DFT results

formula, symmetry, case, method, result
M'-yttrium tantalate, -, "(010) slab, 11.1 Å slab", PET-MAD-S 1.6 (machine-learned potential), E_surf 0.85 J m⁻²
Sc2GaN3, -, "(10-10) film, about 8 Å thick ({211} on the underlying cubic axes)", GGA-PBEsol, IP 4.25 eV
AlWMo, I4mm, -, LDA+SOC, density of states N(E) averaged over approximately EF ± 0.2 eV 0.784 states/eV per atom; average Fermi velocity 3.371 10⁵ m/s
Pt6GaBi, P4/mmm, -, revTPSS, density of states N(E) averaged over approximately EF ± 0.4 eV 0.518 states/eV per atom